Formula & System & Method & Remark & Ru 3d5/2 XPS peak position on a Fermi-referenced binding-energy scale calibrated with one measured line [eV] & Ru 3d5/2 chemical shift referenced to the substrate's own Ru 3d5/2 line [eV] & Initial-state component of the Ru 3d5/2 binding energy shift with respect to the substrate line [eV] & Final-state relaxation term in BE(Ru 3d5/2) − BE(substrate Ru 3d5/2) [eV] \\
\hline
Ru(0001) slab with H adatoms in threefold fcc sites at full monolayer coverage & surface Ru atom (bonded to 2 H and 9 Ru, and to N of the adsorbate; 0.1 Å above the adsorbate-free surface's top heavy atom; one of 3 alike) beside reacted atomic N (turned into NH (with H from the slab, on Ru)), adsorption density 0.99 nm⁻² & r²SCAN ΔSCF on r²SCAN+rVV10 geometries & other products may be lower & 280.05 & 0.06 & 0.07 & -0.01 \\